Compound  Space group  System  Functional  Remark  Result
Mg4CdS5  R3m  substitutional I on the S site (IS) (site 1 of 5), doped with 20% iodine  B3LYP  doubtful: the moment doesn't fit the electron count, so bands are partly filled on this k-mesh  calculated widest gap near the Fermi level 1.792 eV; calculated gap between filled and empty levels 0.000 eV; net spin moment of the cell 0.875 μB; largest spin moment on one atom 0.085 μB
Ag3CuAu2In2  Pmm2  -  PW91  doubtful: it includes the strain energy of another functional's geometry  formation energy 0.1 eV/atom